With PBEsol, we obtain for the (100) surface of LaNi2Ge2 (I4/mmm) (8.3 Å film) a nearest-neighbor distance averaged over all atoms of 2.448 Å, a slab thickness between the outermost nuclei of 6.609 Å and a shortest interatomic distance of 2.317 Å.
With PBEsol, we obtain for a (111)-oriented β-Co surface (4.0 Å thick layer) a nearest-neighbor distance averaged over all atoms of 2.358 Å, a slab thickness between the outermost nuclei of 1.888 Å and a shortest interatomic distance of 2.358 Å.
Calculations on a (100)-oriented tetragonal RbMnTe2 surface (I-4m2) (6.5 Å thick layer) with PBEsol yield a nearest-neighbor distance averaged over all atoms of 2.813 Å, a slab thickness between the outermost nuclei of 4.894 Å and a shortest interatomic distance of 2.416 Å.
Calculations on a (110)-oriented cubic GaN surface (8.0 Å thick layer) with r2SCAN yield a nearest-neighbor distance averaged over all atoms of 1.899 Å, a slab thickness between the outermost nuclei of 6.407 Å and a shortest interatomic distance of 1.840 Å.
With PBEsol, we obtain for a (100)-oriented tetragonal IrGa3 surface (P42/mnm) (9.7 Å thick layer) a nearest-neighbor distance averaged over all atoms of 2.445 Å, a slab thickness between the outermost nuclei of 8.616 Å and a shortest interatomic distance of 2.376 Å.
Calculations on a freestanding sheet of rhombohedral GeSe (R3m) (3-layer) with rev-vdW-DF2 yield a nearest-neighbor distance averaged over all atoms of 2.574 Å.
With PBE+D3(BJ), we obtain for a freestanding sheet of 1T-PtSe2 (P-3m1) (3-layer) a nearest-neighbor distance averaged over all atoms of 2.520 Å, a vertical height h between the lowest and highest atoms of 12.42 Å and an average layer spacing d_avg of 4.904 Å.
With PBEsol, we obtain for the (010) surface of In2AlP2Sb (Imm2) (10.6 Å film) a nearest-neighbor distance averaged over all atoms of 2.517 Å, a slab thickness between the outermost nuclei of 9.240 Å and a shortest interatomic distance of 2.397 Å.
With PBEsol, we obtain for a (10-10)-oriented Fe2P-type Pt2Ge surface (P-62m) (5.9 Å thick layer) a nearest-neighbor distance averaged over all atoms of 2.514 Å, a slab thickness between the outermost nuclei of 4.200 Å and a shortest interatomic distance of 2.503 Å.
Calculations on a (100)-oriented tetragonal YTaGa6 surface (I4mm) (6.0 Å thick layer) with PBE yield a nearest-neighbor distance averaged over all atoms of 2.800 Å, a slab thickness between the outermost nuclei of 4.615 Å and a shortest interatomic distance of 2.653 Å.
Calculations on the (110) surface of anatase-type ZrO2 (I41/amd) (4.2 Å film) with PBEsol yield a nearest-neighbor distance averaged over all atoms of 1.966 Å, a slab thickness between the outermost nuclei of 2.923 Å and a shortest interatomic distance of 1.928 Å.
Calculations on a (110)-oriented tetragonal Mg3Zn2O5 surface (I4/mmm) (6.4 Å thick layer) with PBEsol yield a nearest-neighbor distance averaged over all atoms of 2.101 Å, a slab thickness between the outermost nuclei of 4.352 Å and a shortest interatomic distance of 2.082 Å.
Calculations on a (010)-oriented orthorhombic NaCoO2 surface (Pmmn) (6.5 Å thick layer) with PBEsol yield a nearest-neighbor distance averaged over all atoms of 1.989 Å, a slab thickness between the outermost nuclei of 4.806 Å and a shortest interatomic distance of 1.859 Å.
Calculations on a (010)-oriented monoclinic WMoSi4 surface (P21/m) (6.8 Å thick layer) with PBEsol yield a nearest-neighbor distance averaged over all atoms of 2.547 Å, a slab thickness between the outermost nuclei of 4.577 Å and a shortest interatomic distance of 2.510 Å.
Calculations on the (010) surface of WP2 (Cmc21) (11.1 Å film) with LDA yield a nearest-neighbor distance averaged over all atoms of 2.267 Å, a slab thickness between the outermost nuclei of 10.10 Å and a shortest interatomic distance of 2.140 Å.
Calculations on a freestanding sheet of monoclinic Nb2W2MoS10 (Cm) (1 layer thick) with r2SCAN+D3(BJ) yield a nearest-neighbor distance averaged over all atoms of 2.413 Å, a vertical height h between the lowest and highest atoms of 3.120 Å, a unit cell dimension a of 3.253 Å and a lattice constant b of 28.18 Å.
Calculations on a (11-20)-oriented trigonal Al3PAs2 surface (P3m1) (6.0 Å thick layer) with PBE yield a nearest-neighbor distance averaged over all atoms of 2.409 Å, a slab thickness between the outermost nuclei of 4.531 Å and a shortest interatomic distance of 2.335 Å.
With PBEsol, we obtain for a freestanding sheet of TaMoSe4 a nearest-neighbor distance averaged over all atoms of 2.542 Å, a vertical height h between the lowest and highest atoms of 3.340 Å, a unit cell dimension a of 3.352 Å, a lattice constant b of 5.812 Å and a mean Se–neighbor distance (3 nearest neighbors) of 2.552 Å.
With PBEsol, we obtain for a (100)-oriented tetragonal CeFeCoGe2 surface (I-4m2) (4.0 Å thick layer) (remark: doubtful) a nearest-neighbor distance averaged over all atoms of 2.268 Å, a slab thickness between the outermost nuclei of 3.050 Å and a shortest interatomic distance of 2.196 Å.
With PBEsol, we obtain for a (001) slab of Mn2Fe3 (slab thickness ca. 13 Å, Miller indices {310} in the underlying cubic lattice, Pd substitution at the outermost Mn positions) a nearest-neighbor distance averaged over all atoms of 2.414 Å, a vertical height h between the lowest and highest atoms of 12.82 Å and a nearest-neighbor distance between a substituted site and the rest of the film of 2.531 Å.
With PBEsol, we obtain for the (010) surface of HfMoAs4 (Cm) (8.4 Å film) a nearest-neighbor distance averaged over all atoms of 2.544 Å, a slab thickness between the outermost nuclei of 7.024 Å and a shortest interatomic distance of 2.439 Å.
With PBE, we obtain for a (10-10)-oriented delafossite PdCoO2 surface (R-3m) (5.8 Å thick layer) a nearest-neighbor distance averaged over all atoms of 1.874 Å, a slab thickness between the outermost nuclei of 5.064 Å and a shortest interatomic distance of 1.778 Å.
Calculations on a (0001)-oriented hcp Tb surface (P63/mmc) (5.6 Å thick layer) with PBEsol yield a nearest-neighbor distance averaged over all atoms of 3.308 Å, a slab thickness between the outermost nuclei of 2.633 Å and a shortest interatomic distance of 3.308 Å.
With PBE, we obtain for a (001) slab of NbC (roughly 11 Å in thickness, outermost Nb sites occupied by Ti) a nearest-neighbor distance averaged over all atoms of 2.151 Å, a vertical height h between the lowest and highest atoms of 8.860 Å and a nearest-neighbor distance between a substituted site and the rest of the film of 2.056 Å.